First-principles data

Calculations on the wet-etch step in which HF in water breaks the Si-O bond of the SiO₂ cluster model Si(OH)₂F-OSiH₃ (3 additional explicit water molecules, 1 M etchant, associative mechanism) with DLPNO-CCSD(T)/CBS//B3LYP-D4 plus ωB97M-V/SMD solvation (remark: this method missed its lab check) yield a Gibbs energy barrier at 25 °C (largest rise from the reactants or any minimum reached first) of 52.0 kJ/mol and a log10 of the Eyring rate per bond in s⁻¹ (25 °C, 1 mol/L of etchant) of 3.7.
Calculations on the aqueous cleavage of the Si-Si bond of Si(SiH3)2(OH)-SiH3 (a cluster model of silicon) by F⁻ (no further explicit waters, etchant at 1 mol/L, associative path) with PBE0-D3(BJ)/SMD//B3LYP-D4 (remark: this method missed its lab check; with so few waters the separated reactants lie too high, so the etchant seems too reactive) yield a Gibbs energy barrier at 25 °C (largest rise from the reactants or any minimum reached first) of 33.3 kJ/mol and a log10 of the Eyring rate per bond in s⁻¹ (25 °C, 1 mol/L of etchant) of 7.0.
Calculations on the aqueous cleavage of the Ge-H bond of GeH2(GeH3)-H (a cluster model of germanium) by F⁻ (3 further explicit waters, etchant at 1 mol/L, direct path with no adduct) with ωB97M-V/C-PCM//B3LYP-D4 (remark: this method missed its lab check; ωB97M-V's barriers for Ge and SiGe are far above those from measured etch rates) yield a Gibbs energy barrier at 25 °C (largest rise from the reactants or any minimum reached first) of 174.5 kJ/mol and a log10 of the Eyring rate per bond in s⁻¹ (25 °C, 1 mol/L of etchant) of -17.8.
Calculations on the aqueous cleavage of the Si-O bond of Si(OSiH3)2(OH)-OSiH3 (a cluster model of SiO2) by HO2⁻ (keeping its O-O bond) (3 further explicit waters, etchant at 1 mol/L, associative path) with PBE0-D3(BJ)/SMD//B3LYP-D4 (remark: this method missed its lab check) yield a Gibbs energy barrier at 25 °C (largest rise from the reactants or any minimum reached first) of 68.6 kJ/mol and a log10 of the Eyring rate per bond in s⁻¹ (25 °C, 1 mol/L of etchant) of 0.8.